{"formula": "Fe3CoGe2", "sg": "P3m1", "xc": "r2SCAN+rVV10", "magnetic moment [Bohr magnetons per atom]": 1.39}